First-principles data

HISS gives the (100) surface of ScRu2P2 (I4/mmm) (4.0 Å film) (remark: doubtful: it includes the strain energy of another functional's geometry) a surface formation energy of 2.23 J/m^2.

r²SCAN predicts that neutral antisite tin on the calcium sublattice (SnCa) in Ca2MgPt4Sn3 (P-4m2) (pure-element reservoirs, 30-atom supercell) has a formation energy E_f of 2.73 eV.